Computed values

According to PBEsol (partly with r2SCAN force constants) + T-matrix and Boltzmann transport, Ba incorporated on the C sublattice (Ba(C)) in 3C-CSi (charge +4, no free-carrier scattering, 1e20 defects/cm³, 300 K, relaxation-time approximation) (remark: the same calculation in r2SCAN missed its lab check on dopants that give free carriers; the defect's scattering is probably a little low; from a small supercell, whose images affect the defect strongly) has a phonon frequency (below which 50% of the heat is carried) of 4.6 THz and a phonon mean free path (below which 50% of the heat is carried) of 210 nm.